Computed values

[rev-vdW-DF2] rock-salt ZrN in Fm-3m: electronic density of states near the Fermi level (within about 0.4 eV) = 0.326 states/eV per atom
[GGA-PBEsol] tetragonal CoRuCuAl in I-4m2, no. 119, Ga_Cu defect, site fraction 1/8: electronic density of states near the Fermi level (within about 0.4 eV) = 0.999 states/eV per atom, spin polarization P close to the Fermi level = -23.03 %, largest atomic spin magnetic moment = 1.256 Bohr magnetons
[LDA] PtNiAl3 in P3m1: electronic density of states near the Fermi level (within about 0.4 eV) = 0.238 states/eV per atom
[r²SCAN] hexagonal rhenium(VI) oxide in P6_322, no. 182, biaxially strained by +1.5% in the (0001) plane: electronic density of states near the Fermi level (within about 0.4 eV) = 0.256 states/eV per atom
[r²SCAN] orthorhombic TaNbN2 in Imm2, no. 44, V_Ta (q = 0) defect, supercell of 32 atoms: electronic density of states near the Fermi level (within about 0.4 eV) = 0.184 states/eV per atom
[LDA] cubic W3Ag in Pm-3m, no. 221, H_i (q = 0) defect, supercell of 32 atoms: electronic density of states near the Fermi level (within about 0.4 eV) = 0.544 states/eV per atom
[GGA-PBE] cubic Zr4Co7Ge6 in Im-3m, no. 229, Hf_Zr defect, site fraction 1/8: electronic density of states near the Fermi level (within about 0.4 eV) = 0.529 states/eV per atom
[rev-vdW-DF2] trigonal TiPt2S2Se4 in P3m1, no. 156, Se_Pt (q = 0) defect (next to 3 S and 3 Se), supercell of 36 atoms: electronic density of states near the Fermi level (within about 0.4 eV) = 0.322 states/eV per atom
[GGA-PBEsol] InB2PAs2 in P3m1, C substituting for B (next to 4 As), 1 in 8: electronic density of states near the Fermi level (within about 0.4 eV) = 0.180 states/eV per atom
[r²SCAN] rhombohedral MoRh in R-3m, no. 166, V_Rh (q = 0) defect, -1% biaxial strain in the (0001) plane (cubic {111}), 32-atom supercell: electronic density of states near the Fermi level (within about 0.4 eV) = 0.952 states/eV per atom
[GGA-PBEsol] PbSiGe2 in R3m, Sn substituting for Pb, 1 in 7: electronic density of states near the Fermi level (within about 0.4 eV) = 0.158 states/eV per atom
[MS2] RuPt2 in Immm, neutral Ru vacancy, 27-atom cell: electronic density of states near the Fermi level (within about 0.4 eV) = 1.236 states/eV per atom